DFT results

At the DFT (r2SCAN) level, an interstitial oxygen atom neighboring an interstitial oxygen atom (Oᵢ–Oᵢ) in 4H-carborundum (4H polytype, charge 0, Cs symmetry, local vibrational mode: the 3rd highest of 4, mostly of atoms other than the defect's O and O) (remark: may lie within the host's longitudinal optical band) shows a change in harmonic vibrational frequency when carbon-13 replaces one carbon-12 atom 1.39 Å from the defect's oxygen of -28.5 cm⁻¹.